Computed values

According to r²SCAN, NbTaGa in No. 194 has a density of 11.30 g/cm³, a mean distance to the nearest neighbour of 2.689 Å, a lattice constant a of 4.632 Å, a lattice constant c of 5.436 Å and a mean distance from Ga to its 11 nearest neighbours of 2.860 Å.